First-principles data

Q: What does RPBE on r²SCAN geometries give for Bi diffusing by the vacancy mechanism in orthorhombic nickel monosilicide (NiSi) (space group No. 62) (on Si's site, paired with a vacancy of Si, axes b < a < c, rich limits set by the pure elements or spontaneous vacancies, ignoring other compounds) (remark: the same calculation in r2SCAN missed its lab check; diffusion in real samples may be far faster)?
A: The Ni-rich activation energy for diffusion via equilibrium vacancies is 1.26 eV and the Si-rich activation energy for diffusion via equilibrium vacancies is 2.18 eV.